The (001) surface of Sr2Rh3Sb4 in Fmmm (6.6 Å film) was studied in HSE06, where its work function equals 3.73 eV. Within r²SCAN+rVV10, the (111) face of Ni3Rh in Pm-3m (t_film = 4.1 Å) is found to have a magnetic moment of 0.89 μB/atom. Within PBEsol, the (10-11) surface of HfNi6Si6 in P6/mmm (7.4 Å film) is found to have a density of states within about 0.2 eV of the Fermi level of 0.666 states/eV per atom. Within HSE06, the (001) face of trirutile Ta2ZnO6 (t_film = 18.3 Å) is found to have a mean distance to the nearest neighbour of 1.925 Å, a distance between the film's outermost nuclei of 17.89 Å and a shortest distance between two atoms of 1.853 Å. A sheet of RhInF6 in C2/m (number of layers: 3) was studied in r²SCAN+D3(BJ), where its electron affinity equals 5.61 eV. The (11-20) face of Al3GaBAs5 in R3m (t_film = 7.8 Å) was studied in HSEsol, where its ionization potential equals 5.64 eV. Within HSE06, Al7ZnBa2 in P-4m2 is found to have a density of states within about 0.4 eV of the Fermi level of 0.246 states/eV per atom. A neutral vacant Ni site (VNi) (9-fold site) in Ga6Ni4Y in P-6m2 (33 atoms per supercell, pure elements as reference) was studied in HSE06 (remark: doubtful: it includes the strain energy of another functional's geometry), where its formation energy equals 0.86 eV. Within PBEsol, a neutral vacant Sb site (VSb) in Ag3SbSe3 in R-3 (calculated in a cell of 28 atoms) is found to have a mean outward shift of the defect site's first shell of neighbours of -0.053 Å and a largest shift of a host atom of 0.341 Å. Within PBEsol, a Zn substitutional on Cd (ZnCd) in CdMgRb2F6 in P4/mmm (1/4 substitution) is found to have a substitution energy of -0.58 eV. The (001) surface of Cu4MnTe4 in I-42m (11.8 Å film) was studied in r²SCAN, where its density of states within about 0.2 eV of the Fermi level equals 0.447 states/eV per atom, its spin polarisation near the Fermi level equals 25.39 % and its largest spin moment on one atom equals 3.921 μB. V substituting for Ta (17-fold site) in Ta5Si3N in P63/mcm (10% V) was studied in PBEsol+DMFT, where its largest lasting moment of a d shell in the paramagnet equals 0.296 μB and its largest instantaneous moment of a d shell equals 1.888 μB. Neutral antisite Te on the Sb sublattice (TeSb) (site 4 of 5) in BiSb5Se2Te7 in P3m1 (calculated in a cell of 45 atoms) was studied in HSE06+D3(BJ), where its computed gap between filled and empty levels equals 0.000 eV. Li3NaK8P4 in Imm2 was studied in PBEsol, where its computed band gap equals 0.55 eV. Within LDA, a neutral Pb vacancy (next to 4 S and 2 Se) in PbSnSSe in P2/m (32-atom cell, from the pure elements) (remark: doubtful) is found to have a formation energy of 1.46 eV. Within HSE06, the (100) face of InCo2Nb2 in P4/mbm (t_film = 3.5 Å) is found to have a work function of 4.16 eV.